GGA-PBEsol run on Heusler MnPd2Ge (Fm-3m), +3% biaxial strain in the (001) plane, other dimensions held finished: average distance from each atom to its closest neighbor = 2.704 Å, shortest Pd–neighbor distance in the first coordination shell = 2.704 Å, maximum first-shell bond length around palladium = 2.704 Å
GGA-PBE run on ScIn2GaO6 (P-6m2), at 2 GPa finished: unit-cell parameter a = 3.415 Å, c = 12.36 Å, ρ = 5.859 g/cm³, average distance from each atom to its closest neighbor = 2.051 Å, shortest In–neighbor distance in the first coordination shell = 2.221 Å, maximum first-shell bond length around indium = 2.240 Å
GGA-PBEsol run on SrAlSnH (P3m1) finished: E_form = -0.49 eV per atom
GGA-PBE run on YFe3Ga2 (P6/mmm) finished: net magnetization = 0.87 μ_B/atom